Simulation summary

r²SCAN molecular dynamics run on 1L-MoS2, one impact of a neutral 25 eV Kr atom, 0 K slab, normal-incidence trajectory whose line lies 1.44 Å and 1.89 Å from two S atoms at the top (remark: one trajectory, not a mean) finished: greatest depth of the Kr (below the host's highest atom, negative above it) = 0.19 Å, closest approach of the projectile to any Mo atom = 2.38 Å, closest approach of the projectile to any S atom = 2.07 Å, greatest recoil energy of any of the slab's S atoms = 1.89 eV, greatest recoil energy of any of the slab's Mo atoms = 3.11 eV
optB86b-vdW on r²SCAN geometries run on moly disilicide (MoSi2) in No. 139, rhenium hopping between interstitial positions (remark: not checked against measurements; may not be converged with the cell's size) finished: solution energy at the highest saddle (against bulk Re) = 8.48 eV